Calculated properties

Q: What does GGA-PBEsol give for a single Ir adatom on Ir(111) with 25% of the surface-layer atoms replaced by Ni (remark: the added element's arrangement is assumed)?
A: The nearest-neighbor Ir distance at the saddle point of the minimum-barrier hop is 2.38 Å, the height h at the TS of the most favorable hop, above the top atom of the clean surface is 1.87 Å, the Bader charge at the saddle point for the most favorable hop is -0.12 e and the abs(m$_s$) of the adatom from Hirshfeld partitioning, saddle point of the lowest-barrier hop is 0.26 μ_B.